Formula & System & Functional & Remark & Initial-state O 1s core-level binding energy shift relative to the O average in the defect-free film [eV] & Initial-state chemical shift of the O 1s XPS binding energy from the same atom's defect-free value [eV] \\
\hline
amorphous In-Ga mixed oxide with a molar In-to-Ga ratio of 2:1 & O atom (bonded to 4 In; 3.56 Å from the defect) at an O vacancy (charge +2; the missing O was bonded to 2 In and 1 Ga; nearest metals Ga at 2.0 Å, In at 2.0 Å, In at 2.5 Å, In at 3.4 Å and In at 3.4 Å) & r2SCAN & not checked against measurements; a learned potential made the glass; without the cell's charged background, about 0.2 eV higher per unit of positive charge; with the core hole its sign may differ & 0.35 & -0.12 \\
amorphous Ga-Zn mixed oxide with a molar Ga-to-Zn ratio of 1:2 & O atom (bonded to 1 Ga and 2 Zn; to 1 Ga and 3 Zn without the defect; 1.98 Å from the defect) at interstitial H (charge -1; as a hydroxyl; nearest metals Zn at 2.5 Å, Ga at 2.5 Å, Zn at 2.6 Å, Zn at 2.7 Å and Zn at 3.0 Å) & r2SCAN & not checked against measurements; a learned potential made the glass; metals trap two of the electrons, and in HSE06 such forms are almost never as stable as charge +1; includes a lasting rearrangement of the glass; without the cell's charged background, about 0.2 eV higher per unit of positive charge; with the core hole its sign may differ & 0.09 & -0.05 \\
amorphous indium gallium zinc oxide with an atomic ratio of In:Ga:Zn = 3:1:1 & O atom (bonded to 3 In and 1 Zn; 3.61 Å from the defect) at an O vacancy (charge +2; the missing O was bonded to 2 In, 1 Ga and 1 Zn; nearest metals Zn at 2.3 Å, In at 2.5 Å, In at 2.7 Å, Ga at 2.9 Å and In at 3.1 Å) & r2SCAN & not checked against measurements; a learned potential made the glass; without the cell's charged background, about 0.2 eV higher per unit of positive charge; with the core hole its sign may differ & -0.07 & -0.03 \\
amorphous In-Zn oxide (In:Zn = 2:1) & O atom (bonded to 4 In; 2.64 Å from the defect) at an O vacancy holding one H (charge +1; as H on metal; the missing O was bonded to 3 In and 1 Zn; nearest metals Zn at 2.0 Å, In at 2.1 Å, In at 2.2 Å, In at 2.8 Å and In at 3.5 Å) & r2SCAN & not checked against measurements; a learned potential made the glass; without the cell's charged background, about 0.2 eV higher per unit of positive charge; with the core hole its sign may differ & -0.18 & 0.10 \\
amorphous InGaZnO4 of low density (5.24 g/cm³) & O atom (bonded to 3 Zn; 2.98 Å from the defect) at an O vacancy holding one H (charge -1; as H on metal; the missing O was bonded to 1 In, 1 Ga and 1 Zn; nearest metals Ga at 1.5 Å, Zn at 1.7 Å, In at 2.3 Å, Zn at 3.0 Å and Zn at 3.3 Å) & r2SCAN & not checked against measurements; a learned potential made the glass; it may ionize in a larger cell; metals trap two of the electrons, and in HSE06 such forms are almost never as stable as charge +1; without the cell's charged background, about 0.2 eV higher per unit of positive charge; with the core hole its sign may differ & -0.46 & -0.04 \\
amorphous indium gallium zinc oxide with an atomic ratio of In:Ga:Zn = 2:3:1 & O atom (bonded to 1 In and 2 Ga; to 2 In and 2 Ga without the defect; 2.20 Å from the defect) at interstitial H (charge -1; as a hydroxyl; nearest metals Ga at 2.3 Å, In at 2.7 Å, In at 2.8 Å, In at 3.1 Å and Ga at 3.2 Å) & r2SCAN & not checked against measurements; a learned potential made the glass; it may ionize in a larger cell; metals trap two of the electrons, and in HSE06 such forms are almost never as stable as charge +1; without the cell's charged background, about 0.2 eV higher per unit of positive charge; with the core hole its sign may differ & 0.36 & -0.41 \\
amorphous In-Ga mixed oxide with a molar In-to-Ga ratio of 3:1 & O atom (neighbours Ga at 1.91 Å (which has 4 O), In at 2.25 Å (5 O), In at 2.26 Å (5 O), In at 2.53 Å (6 O); 3.18 Å from the defect) at an O vacancy (charge +2; the missing O was bonded to 2 In and 2 Ga; nearest metals Ga at 2.3 Å, In at 2.3 Å, Ga at 2.4 Å, In at 2.6 Å and Ga at 3.4 Å) & r2SCAN & not checked against measurements; a learned potential made the glass; includes a lasting rearrangement of the glass; without the cell's charged background, about 0.2 eV higher per unit of positive charge; with the core hole its sign may differ & 1.04 & 0.98 \\
amorphous In-Ga-Zn oxide (In:Ga:Zn = 1:4:1) & O atom (bonded to 3 Ga; 1.99 Å from the defect) at interstitial H (charge +1; as a hydroxyl; nearest metals Ga at 2.4 Å, Ga at 2.4 Å, Ga at 2.8 Å, Zn at 3.0 Å and Ga at 3.1 Å) & r2SCAN & not checked against measurements; a learned potential made the glass; without the cell's charged background, about 0.2 eV higher per unit of positive charge; with the core hole its sign may differ & 0.04 & 0.34 \\
amorphous indium gallium zinc oxide with an atomic ratio of In:Ga:Zn = 1:2:1 & O atom (bonded to 2 In and 1 Ga; 2.54 Å from the defect) at an O vacancy (charge +2; the missing O was bonded to 1 In and 2 Ga; nearest metals In at 2.4 Å, Ga at 2.4 Å, Zn at 2.7 Å, Zn at 2.8 Å and Zn at 3.0 Å) & r2SCAN & not checked against measurements; a learned potential made the glass; without the cell's charged background, about 0.2 eV higher per unit of positive charge; with the core hole its sign may differ & -0.04 & 0.21 \\
amorphous indium gallium zinc oxide with an atomic ratio of In:Ga:Zn = 3:2:1 & O atom (bonded to 3 In and 1 Ga; 2.86 Å from the defect) at an O vacancy holding two H (charge +2; as one H on metal and a hydroxyl; the missing O was bonded to 2 In and 1 Ga; nearest metals In at 2.0 Å, In at 2.1 Å, Ga at 2.8 Å, Ga at 3.0 Å and Ga at 3.4 Å) & r2SCAN & not checked against measurements; a learned potential made the glass; without the cell's charged background, about 0.2 eV higher per unit of positive charge; with the core hole its sign may differ & 0.52 & 0.49 \\
amorphous In-Ga mixed oxide with a molar In-to-Ga ratio of 1:2 & O atom (bonded to 2 In and 1 Ga; 3.36 Å from the defect) at interstitial H (charge +1; as a hydroxyl; nearest metals Ga at 2.6 Å, Ga at 2.6 Å, Ga at 2.7 Å, Ga at 3.1 Å and In at 3.3 Å) & r2SCAN & not checked against measurements; a learned potential made the glass; includes a lasting rearrangement of the glass; without the cell's charged background, about 0.2 eV higher per unit of positive charge; with the core hole its sign may differ & 0.00 & 0.13 \\
amorphous indium gallium zinc oxide with an atomic ratio of In:Ga:Zn = 4:1:1 & O atom (bonded to 2 In and 2 Ga; 2.78 Å from the defect) at an O vacancy with one H 4.0 Å away (charge -1; as H on metal; the missing O was bonded to 4 In; the metals nearest to the vacant site are In at 1.7 Å, In at 1.9 Å, In at 2.0 Å, Zn at 3.7 Å and Ga at 3.8 Å) & r2SCAN & not checked against measurements; a learned potential made the glass; metals trap two of the electrons, and in HSE06 such forms are almost never as stable as charge +1; without the cell's charged background, about 0.2 eV higher per unit of positive charge; with the core hole its sign may differ & 0.42 & -0.14 \\
amorphous In-Ga-Zn oxide (In:Ga:Zn = 2:1:1) & O atom (bonded to 3 In and 1 Zn; 3.10 Å from the defect) at an O vacancy with one H 2.2 Å away (charge -1; as H on metal; the missing O was bonded to 1 In and 2 Ga; the metals nearest to the vacant site are Ga at 1.0 Å, Ga at 1.8 Å, In at 2.7 Å, In at 3.0 Å and Zn at 3.4 Å) & r2SCAN & not checked against measurements; a learned potential made the glass; metals trap two of the electrons, and in HSE06 such forms are almost never as stable as charge +1; without the cell's charged background, about 0.2 eV higher per unit of positive charge; with the core hole its sign may differ & -0.30 & 0.03 \\
amorphous Ga$_{2}$O$_{3}$ & O atom (bonded to 3 Ga; 3.76 Å from the defect) at an O vacancy (charge 0; the missing O was bonded to 4 Ga; nearest metals Ga at 2.0 Å, Ga at 2.1 Å, Ga at 2.3 Å, Ga at 2.3 Å and Ga at 3.1 Å) & r2SCAN & not checked against measurements; a learned potential made the glass; with the core hole its sign may differ & -0.03 & 0.45 \\
amorphous In-Ga-Zn oxide (In:Ga:Zn = 5:1:6) & O atom (bonded to 1 In and 3 Zn; 3.82 Å from the defect) at interstitial H (charge +1; as a hydroxyl; nearest metals Zn at 2.4 Å, In at 2.5 Å, In at 2.6 Å, In at 2.7 Å and In at 3.0 Å) & r2SCAN & not checked against measurements; a learned potential made the glass; the structure isn't a minimum in HSE06; without the cell's charged background, about 0.2 eV higher per unit of positive charge; with the core hole its sign may differ & 0.55 & 0.12 \\
amorphous Ga-Zn oxide (Ga:Zn = 1:1) & O atom (bonded to 1 Ga and 2 Zn; 3.15 Å from the defect) at an O vacancy holding one H (charge -1; as H on metal; the missing O was bonded to 1 Ga and 3 Zn; nearest metals Zn at 1.7 Å, Zn at 1.9 Å, Ga at 2.2 Å, Zn at 2.6 Å and Ga at 3.2 Å) & r2SCAN & not checked against measurements; a learned potential made the glass; metals trap two of the electrons; without the cell's charged background, about 0.2 eV higher per unit of positive charge; with the core hole its sign may differ & -0.51 & -0.30 \\